| compound | symmetry | case | method | result |
|---|---|---|---|---|
| GaMo8Hf | R-3m, No. 166 | wavelength: 633, thickness: 10 | r2SCAN | lowest principal plasma energy 3.07 eV; R(633 nm) 62 %; plasmonic figure of merit −ε′/ε″ at 633 nm 0.00; L* colour parameter 82; a* 1; b* 1 |
| ScCl2 | P-3m1, No. 164 | - | r2SCAN+rVV10 | lowest principal plasma energy 0.29 eV; solar-weighted absorptance of a planar surface 53 %; plasmonic figure of merit −ε′/ε″ at 633 nm 0.00; R(633 nm) 55 % |
| LiI3 | P-62c | - | r2SCAN+D4 | lowest principal plasma energy 0.19 eV; plasmonic figure of merit −ε′/ε″ at 633 nm 7.15; R(633 nm) 38 %; solar-weighted absorptance of a planar surface 62 % |
| NbBaS3 | P63/mmc, No. 194 | - | r2SCAN+rVV10 | lowest principal plasma energy 1.31 eV; solar-weighted absorptance of a planar surface 69 %; plasmonic figure of merit −ε′/ε″ at 633 nm 0.00; R(633 nm) 33 %; visible light transmittance of a film 10 nm thick 45 % |